r²SCAN+rVV10 run on rhombohedral W3Mo2(0001) slab (R-3m, rhombohedral), film 13.6 angstroms in thickness (remark: doubtful: it includes the strain energy of another functional's geometry) finished: surface energy γ = 4.1 J m⁻²
CHGNet 0.3.0 (machine-learned potential) run on tetragonal TiTa2(110) slab (I4/mmm, tetragonal), film 11.6 angstroms in thickness finished: surface energy γ = 1.7 J m⁻²
r²SCAN run on Ir2PdSi2 (P4/mbm), (100) surface, 7.0 Å film finished: surface energy γ = 2.2 J m⁻²
HSE run on tetragonal TiAlN(100) slab (I-4m2, tetragonal), film 8.3 angstroms in thickness (remark: doubtful: it includes the strain energy of another functional's geometry) finished: surface energy γ = 1.1 J m⁻²
GGA-PBEsol run on monoclinic AuAg6Zn2(110) slab (C2/m, monoclinic), film 11.4 angstroms in thickness finished: surface energy γ = 1.2 J m⁻²
WC run on trigonal AuInBi(11-20) slab (P3m1, trigonal), film 7.0 angstroms in thickness (remark: doubtful: it includes the strain energy of another functional's geometry) finished: surface energy γ = 0.7 J m⁻²
HISS run on tetragonal Mg5Y(101) slab (P4/mmm, tetragonal), film 16.7 angstroms in thickness (remark: doubtful: it includes the strain energy of another functional's geometry) finished: surface energy γ = 0.9 J m⁻²
PET-OMAD-S (machine-learned potential) run on tetragonal ZrTiPd(110) slab (P4/mmm, tetragonal), film 9.0 angstroms in thickness finished: surface energy γ = 1.7 J m⁻²
LDA run on tetragonal BaIr2As2(100) slab (I4/mmm, tetragonal), film 4.0 angstroms in thickness (remark: doubtful: it includes the strain energy of another functional's geometry) finished: surface energy γ = 1.1 J m⁻²
HSE run on tetragonal V8Ni(100) slab (I4/mmm, tetragonal), film 4.3 angstroms in thickness (remark: doubtful: it includes the strain energy of another functional's geometry) finished: surface energy γ = 3.1 J m⁻²
GGA-PBEsol run on orthorhombic ScWO4(010) slab (Cmmm, orthorhombic), film 6.9 angstroms in thickness finished: surface energy γ = 0.6 J m⁻²
r²SCAN run on orthorhombic Mg3MoN3(001) slab (Cmcm, orthorhombic), film 6.7 angstroms in thickness finished: surface energy γ = 1.0 J m⁻²